Simulation summary

PBEsol run on Hf2ZrMoSe4Te4, 2D slab (remark: doubtful) finished: largest on-site spin moment = 0.616 μ_B